Computed values

compound; case; functional; remark; result
(101)-oriented α-cristobalite SiO2 with a single-silanol surface concentration of 4.9 × 10¹⁴ cm⁻²; "O atom (in H3O2Si; bonded to H and O; accepting an H bond from O, donating an H bond to O) of the adsorbed product of the step O-SiH3* + H2O2 → O-SiH2(OOH)* + H2 (earlier: SiH3(NiPr2) binds at O-H and loses NiPr2 as HNiPr2), coverage 0.61 per nm²"; r²SCAN ΔSCF on r²SCAN+rVV10 geometries; "its lab check passed, but had no case like this; the product may have lower forms; less sure, as electrons probably drifted into a level that the hole pulls down"; "core-level O 1s binding energy (from the vacuum level of the adsorbate-free surface, calibrated to one measured line) 539.52 eV; core-level O 1s binding-energy shift (relative to the substrate's own line) 1.55 eV; final-state (screening) part of the O 1s shift (relative to the substrate's own line) 0.08 eV"
amorphous In-Zn oxide (In:Zn = 5:1); "O atom (bonded to 2 In and 2 Zn; to 3 In and 1 Zn without the defect; 2.73 Å from the defect) at interstitial H (charge -1; as H on metal; nearest metals In at 1.9 Å, In at 1.9 Å, In at 2.3 Å, In at 3.0 Å and Zn at 3.6 Å)"; DFT (r2SCAN); "such values missed their lab check; a learned potential made the glass; usually not the lowest form at this charge"; "quadrupole coupling C_Q of ¹⁷O -2.82 MHz; field-gradient asymmetry η 0.80"
CHOH* on hfac-precovered Ir(111) (1.9 hfac/nm²); 1.61 nm² cell, hfac: hexafluoroacetylacetonate; RPBE//rev-vdW-DF2; "the same calculation in rev-vdW-DF2 missed its lab check on clean surfaces; the clean surface's cell may differ in width"; change in adsorption energy from the clean surface (positive if weaker) 0.56 eV
single V atom on freestanding pristine monolayer PtS2 in the 1T phase; -; HSE06+rVV10 on r²SCAN+rVV10 geometries; "the same calculation in r2SCAN+rVV10 missed its lab check; at its deepest site the atom has taken the place of one Pt, which it pushed off"; binding energy (at its deepest site, against the free atom, positive if bound) 4.13 eV
AlSb (F-43m) with a substitutional oxygen concentration of 1.1×10²¹ cm⁻³ (6.25% of the antimony sublattice); periodic array of neutral dopants, at the undoped r2SCAN+rVV10 lattice, site symmetry 3m, no spin-orbit coupling; TASK on r²SCAN geometries; not checked against measurements; "magnetic moment per dopant 1 μB; magnetic moment on O 0.03 μB; magnetic moment on O's neighbors 0.21 μB"
the aqueous cleavage of the Ge-Si bond of Ge(SiH3)(OH)2-SiH3 (a cluster model of SiGe) by OH⁻; 2 further explicit waters, etchant at 1 mol/L, associative path; r²SCAN-D4/SMD//B3LYP-D4; this method missed its lab check; "Gibbs energy of the reactant complex relative to the separated reactants (25 °C) -2.1 kJ/mol; Gibbs energy of the first transition state relative to the separated reactants (Ge-O forms and H transfer, 25 °C) 8.9 kJ/mol; Gibbs energy of the first intermediate relative to the separated reactants (adduct, 25 °C) 12.3 kJ/mol; Gibbs energy of the second transition state relative to the separated reactants (Ge-Si breaks, 25 °C) 58.3 kJ/mol; Gibbs energy of the second intermediate relative to the separated reactants (with the bond broken and a new group on the center, 25 °C) 51.1 kJ/mol; Gibbs energy of the third transition state relative to the separated reactants (H transfer, 25 °C) 50.7 kJ/mol"
Pt/Al(111) (single adatom, 3% biaxial compression); -; transition-state theory on RPBE with r²SCAN+rVV10's prefactor; "not checked against measurements; only a scale, as the barrier is under 3 kT"; "rate per path of hopping in the easiest direction (250 °C) 2.1e+11 s⁻¹; rate per path of hopping in the easiest direction (400 °C) 3.6e+11 s⁻¹"
hydroxylated monoclinic ZrO2 (-111) facet with 4.5 μ-OH groups per nm²; "Cl atom (in ClH2Si; bonded to Si, and to Zr of the surface) of the adsorbed product of the step O-H* + SiH2Cl2 → O-SiH2Cl* + HCl, coverage 0.75 per nm²"; PBEsol ΔSCF on r²SCAN+rVV10 geometries; "its lab check passed, but had no case like this; the product may have lower forms"; core-level Cl 2p3/2 binding energy (from the vacuum level of the adsorbate-free surface, calibrated to one measured line) 203.40 eV